Relaxed structures from a DFT study of these cases:
- a 2-atom Pt cluster on hydroxylated monoclinic HfO2(-111), with 2.3 terminal OH and 2.3 bridging OH per nm²
- a single Pt adatom on hydroxylated monoclinic HfO2(-111), with 2.3 terminal OH and 2.3 bridging OH per nm²
- a 3-atom Pt cluster on hydroxylated monoclinic HfO2(-111), with 2.3 terminal OH and 2.3 bridging OH per nm²
- a 4-atom Pt cluster on hydroxylated monoclinic HfO2(-111), with 2.3 terminal OH and 2.3 bridging OH per nm²
- a 5-atom Pt cluster on hydroxylated monoclinic HfO2(-111), with 2.3 terminal OH and 2.3 bridging OH per nm²
- a 6-atom Pt cluster on hydroxylated monoclinic HfO2(-111), with 2.3 terminal OH and 2.3 bridging OH per nm²

They can include metastable forms and reference structures, such as a clean host or a free molecule. Learned potentials proposed many of the starting structures, and made any amorphous part.

A slab (H12Hf36O78Pt3), relaxed in PBEsol with the first 45 atoms held:
129
Lattice="11.8704 0 0 -4.9449 11.0328 0 0 0 29.8" pbc="T T F"
H 5.752 0.768 2.002
H 0.146 4.445 2.002
H 6.412 8.123 2.002
O 6.536 0.736 2.554
O 0.931 4.414 2.554
O 7.197 8.091 2.554
H 7.313 2.318 2.788
H 1.708 5.995 2.788
H -3.897 9.673 2.788
O 7.826 3.063 3.194
O 2.221 6.74 3.194
O -3.384 10.418 3.194
O 10.59 0.437 3.717
O 4.985 4.115 3.717
O -0.62 7.792 3.717
O 4.18 0.523 3.891
O -1.425 4.201 3.891
O 4.84 7.878 3.891
O 1.743 1.993 4.308
Hf 9.5 2.306 4.263
O 8.008 5.67 4.308
Hf 3.895 5.984 4.263
O 2.403 9.348 4.308
Hf -1.71 9.662 4.263
Hf 6.26 0.164 4.484
O 8.253 0.694 4.527
Hf 3.756 2.563 4.467
Hf 0.655 3.842 4.484
O 2.648 4.372 4.527
Hf -1.849 6.241 4.467
Hf 6.92 7.519 4.484
O -2.957 8.05 4.527
Hf 4.416 9.918 4.467
Hf 0.508 0.409 4.787
Hf 6.773 4.087 4.787
Hf 1.168 7.764 4.787
O 5.818 2.115 5.187
O 0.212 5.793 5.187
O 6.478 9.47 5.187
O -0.556 2.245 5.378
O 5.71 5.923 5.378
O 0.105 9.6 5.378
O 8.502 3.201 5.728
O 2.897 6.879 5.728
O -2.708 10.556 5.728
O 3.705 2.791 6.429
O -1.91 6.459 6.437
O 4.372 10.129 6.434
O 6.615 0.146 6.78
O 1.007 3.839 6.799
O 7.289 7.515 6.806
O 0.212 0.294 6.946
O 6.47 3.982 6.937
O 0.868 7.661 6.94
Hf 5.488 1.975 7.284
Hf -0.142 5.667 7.317
Hf 6.165 9.325 7.288
Hf -0.264 2.286 7.545
Hf 6.004 5.972 7.545
Hf 0.392 9.64 7.547
O 4.212 0.42 7.571
O -1.394 4.078 7.587
O 4.883 7.77 7.57
O 9.633 1.664 7.689
Hf 8.505 3.482 7.749
O 4.032 5.37 7.7
Hf 2.909 7.188 7.745
O -1.585 9.047 7.708
Hf -2.7 10.853 7.75
Hf 8.362 0.113 7.979
Hf 2.759 3.811 7.978
Hf -2.816 7.466 8.04
O 1.78 1.808 8.341
O 8.01 5.466 8.362
O 2.422 9.158 8.351
O 7.225 1.935 8.488
O 1.645 5.648 8.51
O -3.979 9.31 8.556
O 4.537 2.995 8.842
O -1.091 6.63 8.865
O 5.199 10.281 8.867
O -0.267 2.55 9.568
O 5.988 6.318 9.595
O 0.397 9.995 9.562
O 8.804 3.466 9.88
O 3.248 7.22 9.909
O -2.383 10.914 9.914
O 8.047 0.003 10.073
O 2.436 3.692 10.085
O -3.179 7.35 10.141
Hf 1.485 1.699 10.476
Hf 7.74 5.341 10.479
Hf 2.119 9.067 10.493
O 0.029 5.024 10.705
Hf 1.985 5.665 10.727
O 5.606 1.452 10.758
Hf 7.603 1.936 10.783
Hf 4.487 3.244 10.8
O 0.903 7.481 10.842
Hf -3.588 9.335 10.786
Hf 5.153 10.582 10.814
O 0.23 0.132 10.884
O 6.495 3.784 10.946
Hf -1.259 3.458 11.049
Hf -1.106 6.805 10.963
O 6.32 8.789 11.049
Hf 5.016 7.16 11.089
Hf -0.564 10.904 11.052
O 9.675 1.559 11.425
O -1.496 9.015 11.362
O 9.487 5.199 11.481
O 3.979 5.287 11.474
O 3.272 1.71 11.559
O 3.919 9.022 11.552
O 0.434 2.678 12.105
O 6.677 6.276 12.113
O 1.107 10.117 12.072
H 1.642 10.89 12.475
H 0.911 3.39 12.585
O 7.312 1.304 12.706
O 1.489 5.482 12.824
H 7.277 6.576 12.836
O -3.411 9.563 12.878
Pt -1.996 8.038 13.166
H 8.113 1.267 13.253
H 2.221 5.669 13.44
H -4.146 9.543 13.511
Pt -0.348 6.19 13.583
Pt -2.4 6.425 14.926

A slab (H12Hf36O78Pt3), relaxed in rev-vdW-DF2 with the first 45 atoms held:
129
Lattice="11.8704 0 0 -4.9449 11.0328 0 0 0 29.8" pbc="T T F"
H 5.752 0.768 2.002
H 0.146 4.445 2.002
H 6.412 8.123 2.002
O 6.536 0.736 2.554
O 0.931 4.414 2.554
O 7.197 8.091 2.554
H 7.313 2.318 2.788
H 1.708 5.995 2.788
H -3.897 9.673 2.788
O 7.826 3.063 3.194
O 2.221 6.74 3.194
O -3.384 10.418 3.194
O 10.59 0.437 3.717
O 4.985 4.115 3.717
O -0.62 7.792 3.717
O 4.18 0.523 3.891
O -1.425 4.201 3.891
O 4.84 7.878 3.891
O 1.743 1.993 4.308
Hf 9.5 2.306 4.263
O 8.008 5.67 4.308
Hf 3.895 5.984 4.263
O 2.403 9.348 4.308
Hf -1.71 9.662 4.263
Hf 6.26 0.164 4.484
O 8.253 0.694 4.527
Hf 3.756 2.563 4.467
Hf 0.655 3.842 4.484
O 2.648 4.372 4.527
Hf -1.849 6.241 4.467
Hf 6.92 7.519 4.484
O -2.957 8.05 4.527
Hf 4.416 9.918 4.467
Hf 0.508 0.409 4.787
Hf 6.773 4.087 4.787
Hf 1.168 7.764 4.787
O 5.818 2.115 5.187
O 0.212 5.793 5.187
O 6.478 9.47 5.187
O -0.556 2.245 5.378
O 5.71 5.923 5.378
O 0.105 9.6 5.378
O 8.502 3.201 5.728
O 2.897 6.879 5.728
O -2.708 10.556 5.728
O 3.699 2.787 6.443
O 4.366 10.127 6.449
O -1.914 6.457 6.454
O 6.619 0.142 6.795
O 1.01 3.838 6.812
O 7.293 7.513 6.823
O 0.209 0.289 6.966
O 6.468 3.978 6.955
O 0.864 7.656 6.96
Hf 5.49 1.978 7.305
Hf -0.14 5.669 7.34
Hf 6.164 9.327 7.31
O 4.211 0.418 7.598
Hf -0.266 2.283 7.571
O -1.395 4.076 7.613
Hf 6.004 5.967 7.572
O 4.882 7.768 7.596
Hf 0.39 9.636 7.576
O 9.632 1.655 7.704
O 4.03 5.362 7.711
O -1.588 9.037 7.724
Hf 8.503 3.475 7.769
Hf 2.907 7.179 7.763
Hf -2.702 10.848 7.767
Hf 8.358 0.103 8.013
Hf 2.756 3.8 8.006
Hf -2.819 7.452 8.073
O 1.781 1.804 8.37
O 8.015 5.46 8.396
O 2.424 9.152 8.384
O 7.221 1.93 8.522
O 1.639 5.64 8.549
O -3.984 9.303 8.596
O 4.542 2.992 8.883
O -1.088 6.62 8.914
O 5.197 10.273 8.911
O -0.272 2.544 9.61
O 5.981 6.3 9.636
O 0.392 9.979 9.606
O 8.81 3.457 9.921
O 3.25 7.21 9.946
O -2.377 10.912 9.948
O 2.433 3.68 10.132
O 3.095 11.027 10.129
O -3.184 7.336 10.197
Hf 1.486 1.692 10.524
Hf 7.742 5.332 10.53
Hf 2.121 9.052 10.54
O 5.605 1.431 10.799
O 0.028 5.012 10.773
Hf 1.985 5.651 10.789
Hf -3.592 9.329 10.834
O 0.225 0.125 10.925
Hf 7.601 1.928 10.857
Hf 4.488 3.232 10.856
O 0.899 7.471 10.902
Hf 5.148 10.57 10.872
O 6.494 3.779 11.002
Hf -1.111 6.798 11.029
Hf -1.263 3.442 11.113
Hf 5.012 7.145 11.149
O 6.317 8.773 11.092
Hf -0.573 10.888 11.114
O -1.498 8.995 11.407
O 9.675 1.544 11.496
O 3.987 5.271 11.534
O 3.268 1.695 11.637
O 9.481 5.184 11.568
O 3.909 9.005 11.632
O 0.432 2.647 12.178
O 6.677 6.264 12.187
O 1.097 10.084 12.152
H 1.62 10.823 12.588
H 0.919 3.32 12.696
O 7.298 1.375 12.803
O 1.533 5.482 12.896
H 7.267 6.591 12.9
O -3.417 9.589 12.931
Pt -1.981 8.047 13.266
H 8.073 1.373 13.387
H 2.276 5.663 13.499
H -4.142 9.631 13.574
Pt -0.316 6.198 13.692
Pt -2.367 6.447 15.071

A slab (H12Hf36O78Pt4), relaxed in r2SCAN+rVV10 with the first 45 atoms held:
130
Lattice="11.8704 0 0 -4.9449 11.0328 0 0 0 29.8" pbc="T T F"
H 5.752 0.768 2.002
H 0.146 4.445 2.002
H 6.412 8.123 2.002
O 6.536 0.736 2.554
O 0.931 4.414 2.554
O 7.197 8.091 2.554
H 7.313 2.318 2.788
H 1.708 5.995 2.788
H -3.897 9.673 2.788
O 7.826 3.063 3.194
O 2.221 6.74 3.194
O -3.384 10.418 3.194
O 10.59 0.437 3.717
O 4.985 4.115 3.717
O -0.62 7.792 3.717
O 4.18 0.523 3.891
O -1.425 4.201 3.891
O 4.84 7.878 3.891
O 1.743 1.993 4.308
Hf 9.5 2.306 4.263
O 8.008 5.67 4.308
Hf 3.895 5.984 4.263
O 2.403 9.348 4.308
Hf -1.71 9.662 4.263
Hf 6.26 0.164 4.484
O 8.253 0.694 4.527
Hf 3.756 2.563 4.467
Hf 0.655 3.842 4.484
O 2.648 4.372 4.527
Hf -1.849 6.241 4.467
Hf 6.92 7.519 4.484
O -2.957 8.05 4.527
Hf 4.416 9.918 4.467
Hf 0.508 0.409 4.787
Hf 6.773 4.087 4.787
Hf 1.168 7.764 4.787
O 5.818 2.115 5.187
O 0.212 5.793 5.187
O 6.478 9.47 5.187
O -0.556 2.245 5.378
O 5.71 5.923 5.378
O 0.105 9.6 5.378
O 8.502 3.201 5.728
O 2.897 6.879 5.728
O -2.708 10.556 5.728
O 3.7 2.783 6.428
O -1.904 6.465 6.433
O 4.377 10.134 6.44
O 6.615 0.152 6.786
O 1.004 3.845 6.788
O 7.29 7.519 6.808
O 6.468 3.974 6.939
O 0.211 0.289 6.952
O 0.856 7.656 6.952
Hf 5.487 1.987 7.288
Hf -0.126 5.667 7.323
Hf 6.157 9.326 7.298
Hf -0.267 2.287 7.535
O 4.212 0.422 7.588
O -1.389 4.075 7.579
Hf 5.996 5.964 7.552
O 4.888 7.773 7.575
Hf 0.393 9.637 7.555
O 9.632 1.663 7.687
Hf 8.515 3.489 7.742
O 4.027 5.37 7.676
O -1.585 9.043 7.729
Hf -2.696 10.871 7.744
Hf 2.905 7.177 7.754
Hf 8.365 0.105 7.988
Hf 2.746 3.82 7.989
Hf -2.824 7.442 8.024
O 1.763 1.834 8.323
O 8.02 5.461 8.348
O 2.442 9.162 8.332
O 7.237 1.939 8.502
O 1.647 5.635 8.523
O -3.975 9.305 8.578
O 4.534 3.016 8.832
O -1.155 6.55 8.872
O 5.225 10.313 8.892
O -0.285 2.542 9.572
O 5.988 6.252 9.589
O 0.467 10.047 9.564
O 8.815 3.493 9.887
O 3.292 7.265 9.879
O -2.449 10.997 9.886
O 2.418 3.702 10.099
O -3.218 7.304 10.15
O 3.112 11.005 10.101
Hf 1.463 1.736 10.489
Hf 7.748 5.343 10.492
O 0.831 7.478 10.464
Hf 2.119 9.049 10.473
O 5.595 1.454 10.699
Hf 7.594 1.949 10.749
Hf -3.603 9.305 10.719
Hf 4.49 3.245 10.79
O 0.031 5.045 10.812
Hf 1.974 5.698 10.836
Hf -1.112 6.894 10.925
Hf 5.178 10.587 10.85
O 0.259 0.092 11.036
O 6.511 3.78 10.968
O 6.277 8.764 10.963
Hf -0.632 10.92 10.986
Hf -1.264 3.467 11.053
Hf 5.003 7.117 11.096
O -1.564 9.024 11.056
O 9.654 1.563 11.423
O 4.065 5.235 11.408
O 3.261 1.708 11.572
O 9.506 5.233 11.561
O 3.921 9.052 11.713
O 0.375 2.638 12.115
O 6.699 6.31 12.125
O 1.102 10.383 12.135
H 6.572 0.163 12.54
H 7.267 7.007 12.512
H 0.925 3.33 12.56
O 7.278 1.416 12.726
O 1.786 4.731 12.84
O -3.502 8.483 12.844
Pt 2.683 7.721 12.868
Pt 0.398 8.803 13.245
H 8.064 1.331 13.271
H 2.615 4.691 13.331
Pt 0.579 6.337 13.48
Pt -1.685 7.586 13.516
H 7.852 8.886 13.55

A slab (H12Hf36O78Pt4), relaxed in r2SCAN+rVV10 with the first 45 atoms held:
130
Lattice="11.8704 0 0 -4.9449 11.0328 0 0 0 29.8" pbc="T T F"
H 5.752 0.768 2.002
H 0.146 4.445 2.002
H 6.412 8.123 2.002
O 6.536 0.736 2.554
O 0.931 4.414 2.554
O 7.197 8.091 2.554
H 7.313 2.318 2.788
H 1.708 5.995 2.788
H -3.897 9.673 2.788
O 7.826 3.063 3.194
O 2.221 6.74 3.194
O -3.384 10.418 3.194
O 10.59 0.437 3.717
O 4.985 4.115 3.717
O -0.62 7.792 3.717
O 4.18 0.523 3.891
O -1.425 4.201 3.891
O 4.84 7.878 3.891
O 1.743 1.993 4.308
Hf 9.5 2.306 4.263
O 8.008 5.67 4.308
Hf 3.895 5.984 4.263
O 2.403 9.348 4.308
Hf -1.71 9.662 4.263
Hf 6.26 0.164 4.484
O 8.253 0.694 4.527
Hf 3.756 2.563 4.467
Hf 0.655 3.842 4.484
O 2.648 4.372 4.527
Hf -1.849 6.241 4.467
Hf 6.92 7.519 4.484
O -2.957 8.05 4.527
Hf 4.416 9.918 4.467
Hf 0.508 0.409 4.787
Hf 6.773 4.087 4.787
Hf 1.168 7.764 4.787
O 5.818 2.115 5.187
O 0.212 5.793 5.187
O 6.478 9.47 5.187
O -0.556 2.245 5.378
O 5.71 5.923 5.378
O 0.105 9.6 5.378
O 8.502 3.201 5.728
O 2.897 6.879 5.728
O -2.708 10.556 5.728
O 3.693 2.765 6.435
O -1.893 6.463 6.438
O 4.367 10.147 6.429
O 6.609 0.156 6.809
O 1.027 3.846 6.805
O 7.277 7.502 6.774
O 0.198 0.296 6.946
O 6.476 3.986 6.937
O 0.865 7.652 6.949
Hf 5.473 1.992 7.319
Hf -0.108 5.662 7.296
Hf 6.155 9.327 7.286
Hf -0.259 2.287 7.544
Hf 5.989 5.963 7.537
O 4.868 7.769 7.548
O 4.218 0.406 7.633
O -1.381 4.096 7.551
Hf 0.383 9.644 7.58
O 9.646 1.675 7.715
Hf 8.524 3.508 7.731
O 4.012 5.375 7.71
Hf 2.901 7.188 7.74
O -1.587 9.021 7.671
Hf -2.705 10.835 7.765
Hf 8.364 0.108 7.982
Hf 2.78 3.782 8.019
Hf -2.855 7.481 7.989
O 8.045 5.493 8.326
O 2.428 9.165 8.338
O 1.755 1.781 8.361
O 7.268 1.961 8.508
O -4.004 9.28 8.509
O 1.618 5.655 8.575
O 4.551 3.006 8.834
O -1.057 6.641 8.883
O 5.174 10.26 8.868
O 6.046 6.395 9.549
O -0.263 2.658 9.568
O 0.372 9.842 9.628
O 8.886 3.575 9.871
O 3.193 7.25 9.898
O -2.413 10.739 9.886
O 2.389 3.714 10.101
O -3.177 7.376 10.107
O 3.087 11.014 10.096
Hf 7.774 5.397 10.442
Hf 1.45 1.675 10.491
Hf 2.133 9.051 10.491
O 6.511 3.839 10.584
Hf 7.615 1.995 10.702
O 0.184 0.117 10.815
Hf 2.018 5.613 10.768
Hf -1.098 6.897 10.842
Hf -3.571 9.332 10.836
Hf 5.139 10.565 10.819
O 5.769 1.318 10.853
O 3.391 1.646 10.925
Hf 4.54 3.298 10.883
O 0.031 5.08 10.973
Hf 5.006 7.194 11.025
O 6.321 8.773 11.003
Hf -1.279 3.485 11.051
O 0.954 7.423 11.126
Hf -0.624 10.868 11.135
O 4.053 5.346 11.34
O 9.619 1.546 11.398
O -1.57 8.825 11.501
O -2.354 5.374 11.579
O 3.92 9.005 11.574
O 0.315 2.616 12.128
O 6.626 6.23 12.1
O 1.103 9.944 12.178
H 0.844 3.346 12.526
O 7.653 2.808 12.747
H 0.829 9.215 12.746
H 7.102 6.64 12.827
O 1.993 4.618 12.884
O -3.77 9.662 12.974
Pt 2.105 0.461 13.204
H 8.214 2.34 13.375
Pt 3.125 2.928 13.444
Pt 5.697 2.999 13.37
H -3.185 9.102 13.498
Pt 4.49 0.879 13.711
H 1.682 5.088 13.665

A slab (H12Hf36O78Pt4), relaxed in r2SCAN+rVV10 with the first 45 atoms held:
130
Lattice="11.8704 0 0 -4.9449 11.0328 0 0 0 29.8" pbc="T T F"
H 5.752 0.768 2.002
H 0.146 4.445 2.002
H 6.412 8.123 2.002
O 6.536 0.736 2.554
O 0.931 4.414 2.554
O 7.197 8.091 2.554
H 7.313 2.318 2.788
H 1.708 5.995 2.788
H -3.897 9.673 2.788
O 7.826 3.063 3.194
O 2.221 6.74 3.194
O -3.384 10.418 3.194
O 10.59 0.437 3.717
O 4.985 4.115 3.717
O -0.62 7.792 3.717
O 4.18 0.523 3.891
O -1.425 4.201 3.891
O 4.84 7.878 3.891
O 1.743 1.993 4.308
Hf 9.5 2.306 4.263
O 8.008 5.67 4.308
Hf 3.895 5.984 4.263
O 2.403 9.348 4.308
Hf -1.71 9.662 4.263
Hf 6.26 0.164 4.484
O 8.253 0.694 4.527
Hf 3.756 2.563 4.467
Hf 0.655 3.842 4.484
O 2.648 4.372 4.527
Hf -1.849 6.241 4.467
Hf 6.92 7.519 4.484
O -2.957 8.05 4.527
Hf 4.416 9.918 4.467
Hf 0.508 0.409 4.787
Hf 6.773 4.087 4.787
Hf 1.168 7.764 4.787
O 5.818 2.115 5.187
O 0.212 5.793 5.187
O 6.478 9.47 5.187
O -0.556 2.245 5.378
O 5.71 5.923 5.378
O 0.105 9.6 5.378
O 8.502 3.201 5.728
O 2.897 6.879 5.728
O -2.708 10.556 5.728
O 3.706 2.791 6.429
O -1.911 6.443 6.436
O 4.373 10.141 6.438
O 6.617 0.147 6.774
O 1.003 3.834 6.811
O 7.293 7.524 6.805
O 6.463 3.974 6.946
O 0.871 7.664 6.937
O 0.204 0.296 6.951
Hf 5.495 1.972 7.284
Hf -0.133 5.67 7.318
Hf 6.157 9.34 7.296
O 4.208 0.414 7.546
Hf 6.006 5.965 7.542
O 4.884 7.773 7.548
Hf 0.384 9.641 7.538
Hf -0.278 2.289 7.586
O -1.386 4.083 7.633
O 9.624 1.665 7.675
O 4.039 5.355 7.716
Hf 2.919 7.189 7.729
O -1.592 9.05 7.708
Hf -2.702 10.865 7.74
Hf 8.507 3.48 7.765
Hf 8.355 0.124 7.988
Hf 2.759 3.787 7.98
Hf -2.824 7.458 8.019
O 1.764 1.809 8.339
O 2.436 9.171 8.325
O 8.024 5.46 8.358
O 7.207 1.927 8.509
O 1.66 5.644 8.507
O -3.984 9.328 8.575
O -1.051 6.681 8.84
O 4.514 2.907 8.863
O 5.201 10.31 8.884
O -0.295 2.489 9.641
O 6.007 6.339 9.565
O 0.437 10.069 9.553
O 8.795 3.395 9.887
O 3.28 7.258 9.869
O -2.395 10.921 9.895
O 8.028 0.022 10.103
O 2.43 3.668 10.089
O -3.213 7.386 10.104
Hf 2.17 9.081 10.444
Hf 1.466 1.682 10.488
Hf 7.722 5.351 10.487
O 0.909 7.522 10.61
Hf 2.016 5.679 10.691
Hf 7.634 1.981 10.824
Hf 4.476 3.214 10.811
O 6.444 3.802 10.812
Hf -3.586 9.288 10.762
Hf 5.167 10.582 10.842
O 0.163 5.015 10.873
O -2.208 5.314 10.95
Hf -1.06 6.969 10.888
O 5.652 1.424 10.992
Hf 4.99 7.167 11.046
O 6.298 8.757 10.984
Hf -0.6 10.873 11.029
O 0.284 0.062 11.056
Hf -1.277 3.505 11.162
O -1.553 9.021 11.35
O 4.01 5.231 11.401
O 9.627 1.481 11.487
O 3.249 1.664 11.579
O 3.91 9.052 11.579
O 6.573 6.29 12.129
O 1.028 9.923 12.101
O 0.467 2.579 12.153
H 7.096 7.022 12.529
H 0.967 3.167 12.728
O 2.015 6.419 12.769
H 1.505 10.341 12.823
O -3.622 8.292 12.888
O 7.433 2.299 12.966
Pt 8.29 4.168 13.196
H 2.622 6.016 13.398
Pt -2.5 6.614 13.445
Pt 0.07 6.608 13.404
H 8.067 1.766 13.46
H -3.921 8.774 13.667
Pt -1.21 4.528 13.778

A slab (H12Hf36O78Pt4), relaxed in r2SCAN+rVV10 with the first 45 atoms held:
130
Lattice="11.8704 0 0 -4.9449 11.0328 0 0 0 29.8" pbc="T T F"
H 5.752 0.768 2.002
H 0.146 4.445 2.002
H 6.412 8.123 2.002
O 6.536 0.736 2.554
O 0.931 4.414 2.554
O 7.197 8.091 2.554
H 7.313 2.318 2.788
H 1.708 5.995 2.788
H -3.897 9.673 2.788
O 7.826 3.063 3.194
O 2.221 6.74 3.194
O -3.384 10.418 3.194
O 10.59 0.437 3.717
O 4.985 4.115 3.717
O -0.62 7.792 3.717
O 4.18 0.523 3.891
O -1.425 4.201 3.891
O 4.84 7.878 3.891
O 1.743 1.993 4.308
Hf 9.5 2.306 4.263
O 8.008 5.67 4.308
Hf 3.895 5.984 4.263
O 2.403 9.348 4.308
Hf -1.71 9.662 4.263
Hf 6.26 0.164 4.484
O 8.253 0.694 4.527
Hf 3.756 2.563 4.467
Hf 0.655 3.842 4.484
O 2.648 4.372 4.527
Hf -1.849 6.241 4.467
Hf 6.92 7.519 4.484
O -2.957 8.05 4.527
Hf 4.416 9.918 4.467
Hf 0.508 0.409 4.787
Hf 6.773 4.087 4.787
Hf 1.168 7.764 4.787
O 5.818 2.115 5.187
O 0.212 5.793 5.187
O 6.478 9.47 5.187
O -0.556 2.245 5.378
O 5.71 5.923 5.378
O 0.105 9.6 5.378
O 8.502 3.201 5.728
O 2.897 6.879 5.728
O -2.708 10.556 5.728
O 3.705 2.783 6.43
O -1.91 6.445 6.433
O 4.362 10.133 6.435
O 6.615 0.145 6.783
O 1.006 3.826 6.807
O 7.289 7.512 6.797
O 0.203 0.301 6.949
O 6.471 3.979 6.948
O 0.87 7.662 6.936
Hf 5.495 1.972 7.289
Hf -0.129 5.663 7.308
Hf 6.159 9.335 7.291
Hf 6.01 5.966 7.542
Hf 0.383 9.637 7.545
O 4.215 0.416 7.573
Hf -0.28 2.287 7.595
O -1.388 4.082 7.609
O 4.885 7.769 7.568
O 9.621 1.666 7.684
O 4.04 5.355 7.71
Hf 2.917 7.182 7.733
O -1.589 9.049 7.689
Hf -2.705 10.858 7.746
Hf 8.512 3.486 7.758
Hf 8.354 0.117 7.989
Hf 2.758 3.791 7.974
Hf -2.822 7.473 8.015
O 2.425 9.155 8.346
O 1.765 1.802 8.356
O 8.036 5.471 8.367
O 7.22 1.935 8.511
O 1.653 5.644 8.502
O -3.987 9.322 8.534
O -1.047 6.671 8.834
O 4.521 2.934 8.853
O 5.181 10.302 8.864
O -0.299 2.527 9.636
O 6.025 6.324 9.573
O 0.387 9.978 9.575
O 8.812 3.457 9.892
O 3.256 7.216 9.89
O -2.379 10.887 9.906
O 2.437 3.675 10.084
O -3.129 7.412 10.105
O 3.055 11.025 10.107
Hf 1.448 1.69 10.49
Hf 7.744 5.343 10.485
Hf 2.153 9.067 10.469
Hf 2.01 5.634 10.719
Hf 7.636 1.972 10.81
Hf 4.485 3.214 10.803
O 6.461 3.796 10.824
O 0.078 5.02 10.758
O 0.941 7.486 10.831
Hf -3.612 9.314 10.794
Hf 5.151 10.556 10.819
O 5.642 1.419 10.9
Hf -1.033 6.841 10.882
O 6.29 8.738 10.905
O 0.247 0.085 10.959
Hf 5 7.144 11.042
Hf -0.595 10.897 11.048
Hf -1.319 3.477 11.197
O -2.285 5.316 11.251
O 9.659 1.468 11.369
O 4.026 5.246 11.431
O 3.245 1.685 11.568
O 3.913 9.001 11.578
O -1.587 9.129 11.613
O 0.43 2.628 12.132
O 6.655 6.329 12.127
O 1.037 9.977 12.126
H 0.756 9.282 12.738
H 0.91 3.116 12.808
O 1.737 5.67 12.836
O 7.432 2.041 12.913
H 6.744 5.705 12.867
O -3.756 8.881 12.873
H 7.362 8.305 13.055
Pt -2.034 7.733 13.189
Pt 8.553 3.72 13.307
H 7.776 1.32 13.45
H 2.488 5.806 13.422
Pt -0.163 6.09 13.556
Pt -2.386 5.671 14.482

A slab (H12Hf36O78Pt4), relaxed in PBEsol with the first 45 atoms held:
130
Lattice="11.8704 0 0 -4.9449 11.0328 0 0 0 29.8" pbc="T T F"
H 5.752 0.768 2.002
H 0.146 4.445 2.002
H 6.412 8.123 2.002
O 6.536 0.736 2.554
O 0.931 4.414 2.554
O 7.197 8.091 2.554
H 7.313 2.318 2.788
H 1.708 5.995 2.788
H -3.897 9.673 2.788
O 7.826 3.063 3.194
O 2.221 6.74 3.194
O -3.384 10.418 3.194
O 10.59 0.437 3.717
O 4.985 4.115 3.717
O -0.62 7.792 3.717
O 4.18 0.523 3.891
O -1.425 4.201 3.891
O 4.84 7.878 3.891
O 1.743 1.993 4.308
Hf 9.5 2.306 4.263
O 8.008 5.67 4.308
Hf 3.895 5.984 4.263
O 2.403 9.348 4.308
Hf -1.71 9.662 4.263
Hf 6.26 0.164 4.484
O 8.253 0.694 4.527
Hf 3.756 2.563 4.467
Hf 0.655 3.842 4.484
O 2.648 4.372 4.527
Hf -1.849 6.241 4.467
Hf 6.92 7.519 4.484
O -2.957 8.05 4.527
Hf 4.416 9.918 4.467
Hf 0.508 0.409 4.787
Hf 6.773 4.087 4.787
Hf 1.168 7.764 4.787
O 5.818 2.115 5.187
O 0.212 5.793 5.187
O 6.478 9.47 5.187
O -0.556 2.245 5.378
O 5.71 5.923 5.378
O 0.105 9.6 5.378
O 8.502 3.201 5.728
O 2.897 6.879 5.728
O -2.708 10.556 5.728
O 3.693 2.769 6.435
O -1.893 6.465 6.437
O 4.366 10.15 6.428
O 6.607 0.158 6.811
O 1.026 3.85 6.807
O 7.273 7.503 6.773
O 0.199 0.296 6.942
O 6.478 3.986 6.934
O 0.867 7.651 6.946
Hf 5.468 1.989 7.315
Hf -0.113 5.657 7.289
Hf 6.152 9.323 7.279
Hf -0.257 2.29 7.542
O -1.387 4.094 7.544
Hf 5.989 5.966 7.536
O 4.863 7.769 7.545
O 4.212 0.405 7.625
Hf 0.384 9.647 7.577
O 9.646 1.678 7.72
Hf 8.517 3.506 7.731
O 4.009 5.378 7.714
Hf 2.895 7.188 7.739
O -1.587 9.022 7.674
Hf -2.714 10.834 7.765
Hf 8.363 0.113 7.985
Hf 2.782 3.782 8.024
Hf -2.857 7.487 7.991
O 8.035 5.495 8.323
O 2.424 9.166 8.337
O 1.747 1.782 8.361
O 7.265 1.96 8.508
O -4.008 9.278 8.505
O 1.615 5.654 8.579
O 4.55 3.004 8.834
O -1.063 6.633 8.879
O 5.17 10.259 8.862
O -0.264 2.671 9.566
O 6.038 6.399 9.551
O 0.369 9.845 9.622
O 8.879 3.578 9.869
O 3.185 7.252 9.899
O -2.421 10.735 9.882
O 2.387 3.714 10.1
O -3.181 7.377 10.102
O 3.086 11.014 10.095
Hf 7.771 5.395 10.436
Hf 1.442 1.675 10.499
Hf 2.126 9.05 10.487
O 6.505 3.833 10.586
Hf 7.61 1.998 10.702
O 0.174 0.117 10.809
Hf 2.013 5.617 10.752
Hf -1.11 6.892 10.836
Hf -3.575 9.335 10.841
Hf 5.13 10.562 10.81
O 5.77 1.305 10.856
O 3.394 1.643 10.895
Hf 4.532 3.301 10.888
O 0.029 5.085 11
Hf 4.999 7.197 11.026
O 6.313 8.779 11.004
Hf -1.281 3.483 11.052
O 0.943 7.424 11.119
Hf -0.632 10.864 11.127
O 9.609 1.551 11.4
O 4.03 5.351 11.354
O -1.582 8.818 11.504
O -2.36 5.371 11.572
O 3.915 9.007 11.567
O 0.309 2.615 12.124
O 6.618 6.229 12.074
O 1.072 9.916 12.181
H 0.86 3.359 12.519
H 0.741 9.139 12.669
O 7.65 2.811 12.757
O 1.978 4.544 12.89
H 7.038 6.464 12.915
O -3.789 9.685 12.975
Pt 2.104 0.46 13.171
H 8.225 2.335 13.382
Pt 3.133 2.895 13.421
Pt 5.706 2.953 13.357
H -3.211 9.112 13.511
Pt 4.488 0.845 13.691
H 1.686 5.015 13.689
